Simulation summary

At the r²SCAN level, LaHfSi4C2N5 [Cmc21] shows a net magnetization of 0.00 μB/atom. At the HSE06 level, Ag2AuRhS4 [P2/m] shows a net magnetization of 0.00 μB/atom. At the r²SCAN level, LaNiSb2 [P4/nmm] shows a net magnetization of 0.00 μB/atom. At the r²SCAN level, Zr2Sc2YN5 [No. 166] shows a net magnetization of 0.00 μB/atom. According to r²SCAN, Sc3TiRh4SbTe3 [P-43m] has a net magnetization of 0.00 μB/atom. According to r²SCAN, VLaN2 [No. 122] (remark: the magnetic order is undecided) has a net magnetization of 0.29 μB/atom. According to r²SCAN, Sn4PbZnNa2 [No. 9] has a net magnetization of 0.00 μB/atom. At the r2SCAN+rVV10 level, ordered Hf0.5Zr0.5Cl4 [No. 5] shows a net magnetization of 0.00 μB/atom. At the r²SCAN level, SnCaSrSiO4I2 [No. 2] shows a net magnetization of 0.00 μB/atom. According to r2SCAN+rVV10, SnNb6Te [No. 200] has a net magnetization of 0.00 μB/atom. At the r²SCAN level, MgMn4S5 [I4/mmm] shows a net magnetization of 0.00 μB/atom. At the r²SCAN level, AlNi2Li [No. 139] shows a net magnetization of 0.00 μB/atom. At the r2SCAN+U level, NiScO3 [R3] shows a net magnetization of 0.20 μB/atom. According to r2SCAN+rVV10, Bi3Ba7O2 [No. 139] has a net magnetization of 0.00 μB/atom. According to r2SCAN+U, MnF4 [No. 109] has a net magnetization of 0.60 μB/atom. According to r²SCAN, AlBiBa2Te3Se2 [No. 14] has a net magnetization of 0.00 μB/atom. According to r²SCAN, Cu6PtPd [No. 225] has a net magnetization of 0.00 μB/atom. At the r²SCAN level, AuLiGe2Cl6 [No. 1] shows a net magnetization of 0.00 μB/atom. At the r²SCAN level, ordered Ga0.2Al0.8 [No. 166] shows a net magnetization of 0.00 μB/atom. At the r²SCAN level, half-Heusler FeTaSb [No. 216] shows a net magnetization of 0.00 μB/atom. At the PBEsol level, Hf3NH2 [R-3m] shows a net magnetization of 0.00 μB/atom. According to r²SCAN, Zn2CdMgAs4 [No. 4] has a net magnetization of 0.00 μB/atom. According to r²SCAN, Ti5LiC4O2 [No. 164] has a net magnetization of 0.00 μB/atom. At the r2SCAN+D3 level, TiTeCl3F5 [Cm] shows a net magnetization of 0.00 μB/atom.